First-principles data

α-cristobalite SiO2(101) slab with 4.9 single Si–OH groups per square nanometer of surface, reaction O-GaMe2* + AcOH → O-GaMe(OAc)* + CH4 (co-reactant's ligand exchange; following O-H* + GaMe3 → O-GaMe2* + CH4; the grafted Ga is bonded to one O and one OH of the surface), 1.63 nm² cell / transition-state theory on r²SCAN+rVV10 (remark: this method missed its lab check on barriers) / lg(r/s⁻¹) per vacant site for reaction from the gas phase at 200 °C and 1 Torr 3.9 / lg(r/s⁻¹) per vacant site for reaction from the gas phase at 300 °C and 1 Torr 3.3 / lg(r/s⁻¹) per vacant site for reaction from the gas phase at 400 °C and 1 Torr 2.9 / log10(k/s⁻¹) from the adsorbed state at 100 °C 4.0 / log10(k/s⁻¹) from the adsorbed state at 200 °C 5.8 / log10(k/s⁻¹) from the adsorbed state at 300 °C 7.0
Ge(111):H (1 H per top Ge), etch step (*Ge)3GeBr + HBr(g) → (*Ge)2GeBr2 + *GeH (HBr breaking the Ge-Ge back bond), 1.25 nm² cell / transition-state theory on r²SCAN+rVV10 (remark: this method missed its lab check on barriers) / log10 of the rate of passage through the TS in s⁻¹ per free site from the gas-phase reactant at 1 Torr and 25 °C -25.8 / log10 of the rate of passage through the TS in s⁻¹ per free site from the gas-phase reactant at 1 Torr and 250 °C -13.5 / log10 of the rate of passage through the TS in s⁻¹ per free site from the gas-phase reactant at 1 Torr and 600 °C -6.8 / log10(k/s⁻¹) for barrier crossing from the adsorbed state at 25 °C -19.4 / log10(k/s⁻¹) for barrier crossing from the adsorbed state at 250 °C -5.8
Si(111):H (1 H per top Si), etch step (*Si)GeH2(OH) + H(g) → *Si• + GeH3(OH)(g) (H• breaking the last Ge-Si back bond, from the Ge side), 1.15 nm² cell / transition-state theory on HSE06-D3(BJ)//r²SCAN+rVV10 with a CCSD(T) cluster correction (remark: this method missed its lab check on barriers; a lower path may exist; for an etchant aimed at that atom, though a free one may go elsewhere; semilocal DFT tends to lower or remove radicals' barriers) / log10 of the rate of passage through the TS in s⁻¹ per free site from the gas-phase reactant at 1 Torr and 25 °C 0.4 / log10 of the rate of passage through the TS in s⁻¹ per free site from the gas-phase reactant at 1 Torr and 250 °C 2.5 / log10 of the rate of passage through the TS in s⁻¹ per free site from the gas-phase reactant at 1 Torr and 600 °C 3.7